Calculated properties

| formula | space group | system | method | remark | result |
|---|---|---|---|---|---|
| Yb2Pd2In | P4/mbm | Mg substituting for In, 1 in 6 | r2SCAN+SOC | doubtful: the average over energy may be far from the value at the Fermi level itself, and can even change the other way | density of states within about 0.4 eV of the Fermi level 4.048 states/eV per atom |
| ordered TlOCl₀.₅Br₀.₅ | Pmm2, no. 25 | freestanding sheet, layer number N = 1 | PBEsol+D3 | - | calculated band gap 1.15 eV |
| Sc2Ni6Si | C2/m | - | r²SCAN | - | volume 12.8 Å³/atom |
| Ba₂PbBr₃I₃ | P-62m, no. 189 | - | PET-OMat-S+D3(BJ) (machine-learned potential) | - | elastic constant C44 18.61 GPa; highest zone-centre vibration of the computed cell 130.2 cm⁻¹; Poisson's ratio (Hill average) 0.292; longitudinal speed of sound in a polycrystal 2.956 km/s; transverse speed of sound in a polycrystal 1.603 km/s; elastic Debye temperature 162.9 K |
| Nb₈In(110) surface | I4/mmm, no. 139 | 6.9 Å thick film | r2SCAN+rVV10 | - | surface energy 2.87 J/m2 |
| NbMoCoAl₉ | P312, no. 149 | - | HSE03 | - | density of states within about 0.4 eV of the Fermi level 0.440 states/eV per atom |
| Cu₄Zn₈Sn | C2/m, no. 12 | - | r²SCAN | - | lattice constant a 9.987 Å; lattice constant b 8.646 Å; lattice constant c 4.998 Å |
| RbTlIn₂I₄ | P2/m, no. 10 | - | PBEsol0+SOC | - | shear modulus (Hill average) 6.17 GPa; Young's modulus (Hill average) 16.39 GPa; Poisson's ratio (Hill average) 0.328; longitudinal speed of sound in a polycrystal 2.195 km/s; transverse speed of sound in a polycrystal 1.111 km/s; elastic Debye temperature 106.2 K |
| Ti₇Rh(010) surface | Immm, no. 71 | 11.2 Å thick film | r²SCAN | - | surface energy 2.02 J/m2 |
| Y₆GaSb₂(10-10) surface | P-62m, no. 189 | 7.1 Å thick film | SG4 | - | calculated band gap 0.00 eV |
| ScIn2Se4 | R-3m | - | BEEF-vdW | - | volume 29.7 Å³/atom |
| MnCo2Al4 | R-3m | Hf substituting for Mn, 1 in 6 | PET-OMat-S (machine-learned potential) | - | substitution energy 0.62 eV |
| ordered Zr₀.₂₅Ti₀.₇₅Fe | P4/mmm, no. 123 | neutral missing titanium atom (site 3 of 3), 32 atoms per supercell | HSE06 | doubtful | density of states within about 0.4 eV of the Fermi level 0.266 states/eV per atom |
| CdInAsS(11-20) surface | R3m, no. 160 | 8.5 Å thick film | HISS | - | calculated band gap 2.34 eV |
| Mn3Ir2Pt10Ga | Pmm2 | close pair | LDA | - | density of states within about 0.4 eV of the Fermi level 0.823 states/eV per atom; spin polarisation near the Fermi level 33.23 %; net spin moment of the cell 11.52 μB; largest spin moment on one atom 3.615 μB |
| Ru₃NiAl₄ | Pmmm, no. 47 | - | HSE06 | - | density of states within about 0.4 eV of the Fermi level 0.272 states/eV per atom |
| GdRu₂B₂ | Fddd, no. 70 | - | GGA-PBEsol | - | volume 14.1 Å³/atom |
| CaCo₆Sb₄ | P-6m2, no. 187 | neutral missing cobalt atom (10-fold site), 33-atom simulation cell, with respect to the elemental phases | r2SCAN+rVV10 | doubtful: it includes the strain energy of another functional's geometry | defect formation energy -0.09 eV |
| SrPtTeO₆ | P312, no. 149 | - | TM | doubtful: it includes the strain energy of another functional's geometry | energy of formation -1.54 eV/atom |
| NiAs-type TiSe | - | nickel-for-titanium substitution, 1 out of 18 | r²SCAN | - | density of states within about 0.4 eV of the Fermi level 0.735 states/eV per atom |
| TaRuRhGe | I-4m2, no. 119 | - | PET-OMat-S (machine-learned potential) | - | lowest optical phonon at the zone centre (negative if imaginary) 92.84 cm⁻¹ |
| LuFe₂Si₂ | I4/mmm, no. 139 | neutral missing silicon atom, 25 atoms per supercell | r²SCAN | doubtful | mean outward shift of the defect site's first shell of neighbours -0.224 Å; largest shift of a host atom 0.249 Å |
| ordered RhAsTe₀.₂₅Se₀.₇₅ | R3, no. 146 | - | HSE06 | - | energy of formation -0.77 eV/atom |
| In₄Ga₂Te₃Se₃ | Cm, no. 8 | - | SOGGA | - | calculated band gap 0.32 eV |